According to LDA, a sheet of Re3Se5S (remark: doubtful) has a work function of 4.7 eV.
At the WC level, a sheet of HfTiSe2Te2 (on the lattice of HfZrSe2Te2) (remark: doubtful) shows a work function of 5.0 eV.
According to PBE, a sheet of TiSnS4 has a work function of 6.3 eV.
At the revPBE level, a sheet of Ti2STe2Se (-0.5% biaxial strain in its plane) shows a work function of 4.9 eV.
According to RPBE, a sheet of HfSnSe2Te2 (both in-plane lattice constants changed by -1.5%) (remark: doubtful) has a work function of 5.2 eV.
According to PBEsol, a sheet of TiSnSe4 has a work function of 5.8 eV.
According to RPBE+D3+SOC, a sheet of BeSiCTe (remark: doubtful) has a work function of 4.5 eV.
According to PBEsol, a sheet of CdSnS3 (+0.75% biaxial strain in its plane) (remark: doubtful) has a work function of 6.6 eV.
At the r2SCAN level, a sheet of In6SSe2Te6 (remark: doubtful) shows a work function of 5.5 eV.
According to r2SCAN, a sheet of HfNbS4 (both in-plane lattice constants changed by -2%) has a work function of 5.5 eV.
At the PBE level, a sheet of ZrMoSe4 (uniaxially strained in-plane by +0.5%, normal to a shortest lattice vector) (remark: doubtful: the cell may not be fully relaxed) shows a work function of 5.6 eV.
According to vdW-DF2, a sheet of WSeTe (uniaxially strained by +3% along a shortest lattice vector) has a work function of 5.2 eV.
According to PBEsol, a sheet of CrTe2 has a work function of 5.1 eV.
At the PBEsol level, a sheet of FeNiBr4 (remark: doubtful) shows a work function of 5.3 eV.
According to RPBE, a sheet of AlInSeTe2 (remark: doubtful) has a work function of 5.2 eV.
At the AM05 level, a sheet of GeBiSbS4 (remark: doubtful) shows a work function of 5.9 eV.